Computed values

| formula | space group | case | theory | result | measured |
|---|---|---|---|---|---|
| Zr3SnO8 | Pc | - | a calculation of effective masses (r2SCAN on HSE06's structure, without spin-orbit coupling) | distance from the electrons' edge to the other spin's 0.00 eV; electrons' distance to the next band at their edge 0.26 eV; holes' least distance to the next band, among the states near their edge 0.11 eV; hole mass in the lightest direction 1.56 mₑ; distance from the holes' edge to the other spin's 0.00 eV; holes' distance to the next band at their edge 0.21 eV | - |
| Sr6PbFe4O10Br4Cl2 | P-4m2 | - | r2SCAN+U | energy of formation -2.30 eV/atom | - |
| CuAuAl2Te4 | I-42m | - | DFT-HSE06 | calculated band gap 1.27 eV | - |
| IrSn2 | Fm-3m | - | r2SCAN+rVV10 | energy of formation -0.32 eV/atom | - |
| Y2O3 (yttrium sesquioxide) | R-3c | - | DFT-HSE06 | calculated least direct gap 6.16 eV; calculated band gap with spin-orbit coupling 6.05 eV | Y2O3 (Ia-3): band gap = 5.6 eV (approximate value) |
| BaGa2SnO6 | P63/m | - | DFT-HSE06 | net moment 0.00 μB/atom | - |
| NiTiGe2O7 | P1 | - | r2SCAN+U | largest atomic moment 1.71 μB; magnetisation 0.00 T; lead of parallel spins over the best other order -1 meV per magnetic atom | - |
| ordered W0.5Mo0.5C | P-6m2 | - | DFT-r2SCAN | density 12.15 g/cm³; energy above competing phases 2 meV/atom; cohesive energy 7.37 eV/atom; states at Fermi level 0.17 per eV per atom | - |
| LiZnInAsP | Pmm2 | - | DFT-r2SCAN | energy of formation -0.51 eV/atom | - |
| CuScO2 (copper scandium oxide) | R-3m | temperature: 300 | Boltzmann equation in PET-MAD, on a structure that the potential relaxed and DFT didn't | mean lattice thermal conductivity at 300 K by the Boltzmann equation in a learned potential 23.93 W/(m K); lattice thermal conductivity in its best direction at 300 K by the Boltzmann equation in a learned potential 34.81 W/(m K); lattice thermal conductivity in its worst direction at 300 K by the Boltzmann equation in a learned potential 18.49 W/(m K); ratio of the best direction's lattice thermal conductivity to the worst's at 300 K by the Boltzmann equation in a learned potential 1.88; mean lattice thermal conductivity with one isotope of each element at 300 K by the Boltzmann equation in a learned potential 24.37 W/(m K); mean width of the phonons, as a share of their frequency, at 300 K by the Boltzmann equation in a learned potential 1.38 % | - |
| FeAl(BO3)2 | R-3 | start: r²SCAN | spin-polarised G₀W₀@r2SCAN | margin from the conduction edge up to the lowest empty d level by G0W0 from r2SCAN 0.00 eV | - |
| SrCa2Hf2O7 | Cmc21 | - | HSE06 with spin-orbit coupling | valley splitting of the valence edge in HSE06 13 meV; excess of the least direct gap over the band gap with spin-orbit coupling in HSE06 0.00 eV | - |